Calculated properties

With TM, we obtain for NbAg5 (P4/mmm) a DOS within ~0.2 eV of EF of 0.594 states/eV per atom.
With rev-vdW-DF2, we obtain for ZnPbSn4N2 (P-6m2) a DOS within ~0.2 eV of EF of 0.320 states/eV per atom.